Computed values

1. Ag8Os13Te26 (space group C2/m): r²SCAN+rVV10 density 10.58 g/cm³, energy above competing phases 85 meV/atom, cohesive energy 4.35 eV/atom, states at Fermi level 0.10 per eV per atom
2. Hg3TeSe2 (space group Cc): r²SCAN+rVV10 bulk modulus 49 GPa